Calculated properties

* InxAl1−xP (x = 0.75)/InAs1−xPx (x = 0.125) interface, strained to InP (001): HSE06 with spin–orbit coupling electron barrier from the first layer into the second -0.741 eV, hole barrier from the first layer into the second -0.571 eV, calculated first layer's gap 1.759 eV, calculated second layer's gap 0.447 eV
* LaCd(110) [Pm-3m]/PbTiO3(100) [P4mm] interface: r2SCAN+rVV10 with HSE06 band edges (remark: this method failed a lab check: a barrier's change between two metals on one substrate) electron barrier 0.19 eV, hole barrier 2.67 eV
* Ga2AsP(110)–Hf4CuSi4 interface: r2SCAN with HSE06 band edges (remark: this method failed its lab check) electron barrier 0.97 eV, hole barrier 0.84 eV
* ZnO(0001)–Rh interface: r²SCAN interface energy 2.00 J/m²
* PbZrO3/SrHfO3 interface, strained to SrHfO3 (001): a dielectric-dependent hybrid with spin–orbit coupling hole barrier from the first layer into the second 1.359 eV, calculated first layer's gap 3.520 eV, calculated second layer's gap 6.437 eV
* Pm-3m LaAlO3(110) on Fm-3m ZrN(100): r2SCAN+rVV10 (remark: carriers leaked into the film; this method missed its lab check) static permittivity of the film along the normal 29.7
* IrO2 on CdZnTe2(001): r²SCAN interface energy -0.41 J/m²
* crystalline Zr3TaC4 on top of Al2O3: r²SCAN (remark: a learned potential made the glass; this method failed its lab check) effective work function 3.974 eV
* YN(100) [Fm-3m] on BaGeF6(11-20) [R-3m]: r2SCAN+rVV10 work of separation 0.57 J/m², shortest distance across 2.45 Å, interface dipole -0.10 eV
* amorphous Hf0.8La0.2O1.9 on Ge: r²SCAN (remark: a learned potential made the glass; this method failed its lab check) insulator density 8.178 g/cm³, insulator's optical permittivity 4.008
* MoB2(01-12) [R-3m]/Rb2PtC2(10-10) [P-3m1] interface: r2SCAN+rVV10 with HSE06 band edges (remark: this method failed a lab check: a barrier's change between two metals on one substrate) electron barrier 0.22 eV, hole barrier 1.27 eV
* a-SiO2/largely crystalline HfO2 with a mixed GeO_x–TaO_x layer (75% Ge, 25% Ta): r²SCAN (remark: a learned potential made the glass) threshold shift -0.209 V, added thickness 2.916 Å, energy per cation from its crystalline oxide 0.336 eV
* ScPtSb(110) [F-43m]/Cu3NbSe4(110) [P-43m] heterojunction: r2SCAN+rVV10 with HSE06 band edges valence offset (film less substrate) 1.45 eV, conduction offset (film less substrate) 0.07 eV
* CaHI(001) [P4/nmm]/GaSb(100) [F-43m] heterojunction: r2SCAN+rVV10 with HSE06 band edges valence offset (film less substrate) -2.40 eV, conduction offset (film less substrate) 0.90 eV
* MoP(0001) [P-6m2] on SiO2(100) [P43212]: r2SCAN+rVV10 shortest distance across 1.93 Å, interface dipole -2.59 eV
* Rh(001)–Bi2O3(010) interface: r2SCAN+rVV10 (remark: this method failed a lab check: a work of adhesion's change between two substrates) work of separation 1.43 J/m², work of adhesion (at most twice the metal's surface energy) 1.43 J/m², contact angle 122 degrees
* Al substituting for Si at the Mo(110)/4H-SiC(0001) interface, 0.61×10¹⁴ per cm²: r²SCAN (remark: the reference site may not be converged; an idealized interface; this method failed its lab check on Si and Ge) segregation energy (from the interior of 4H-SiC) -0.75 eV
* amorphous SiO2/largely crystalline HfO2 with an oxide layer of Be (dose 3.6×10¹⁴ cations/cm²): r²SCAN (remark: a learned potential made the glass; this method failed its lab check) threshold shift 0.007 V, added thickness 0.597 Å, energy per cation from its crystalline oxide 0.606 eV
* HgCdTe2(112) [P-4m2] [zincblende (110)] on GeS(001) [Pnma]: r2SCAN+rVV10 work of separation 0.21 J/m², shortest distance across 2.78 Å, interface dipole -0.08 eV
* AlP(110)–Mo2N interface: r2SCAN with HSE06 band edges (remark: this method failed its lab check) electron barrier 0.81 eV, hole barrier 1.45 eV
* TaC(100) [Fm-3m] on TmIn3(100) [Pm-3m]: r2SCAN+rVV10 work of separation 2.34 J/m², shortest distance across 2.43 Å, contact potential 0.06 eV
* SiGe(110)–PdSn4 interface: r2SCAN with HSE06 band edges (remark: this method failed its lab check) electron barrier 0.82 eV, hole barrier 0.21 eV
* TaN(11-20) [P-62m]/KGa3(112) [I-4m2] interface: r2SCAN+rVV10 with HSE06 band edges (remark: this method failed a lab check: a barrier's change between two metals on one substrate) electron barrier 0.39 eV, hole barrier 0.13 eV
* Si0.75Ge0.25/Si0.4375Ge0.5625 on Si0.5Ge0.5(001): HSE06 with spin–orbit coupling electron barrier from the first layer into the second 0.304 eV, hole barrier from the first layer into the second -0.207 eV, calculated first layer's gap 0.869 eV, calculated second layer's gap 0.966 eV
* a-SiO2/largely crystalline HfO2 with a mixed LaO_x–GaO_x layer (75% La, 25% Ga): r2SCAN with HSE06's opening (remark: a learned potential made the glass) calculated slab gap 5.117 eV
* Ni3Nb on top of ZrO2: r²SCAN (remark: a learned potential made the glass; this method failed a lab check: effective work function on HfO₂) effective work function 4.210 eV
* AlGaN2(000-1)–V3B2 interface: r²SCAN interface energy 1.77 J/m²
* Cmcm SnSe(010) on Pnma YF3(010): r2SCAN+rVV10 with HSE06 band edges valence offset (film less substrate) 6.30 eV, conduction offset (film less substrate) -3.52 eV
* Ge(100)–GdB6 interface: r2SCAN with HSE06 band edges (remark: this method failed its lab check; 4f levels left out) electron barrier 0.45 eV, hole barrier 0.20 eV
* VSi2 on AlP(001): r2SCAN with HSE06 band edges (remark: this method failed a lab check: a barrier's change between two contacts on one III–V crystal; this method failed a lab check: a barrier's change between two nitrides or other such compounds on Si or Ge) electron barrier 0.66 eV, hole barrier 1.59 eV
* NaInSe2(10-14) [R-3m] on TlInS2(10-12) [P63/mmc]: r2SCAN+rVV10 work of separation 0.42 J/m², shortest distance across 2.80 Å, interface dipole -0.34 eV
* ZrO2(11-1) [P21/c]/InSb(100) [F-43m] heterojunction: r2SCAN+rVV10 with HSE06 band edges valence offset (film less substrate) -4.16 eV, conduction offset (film less substrate) 0.96 eV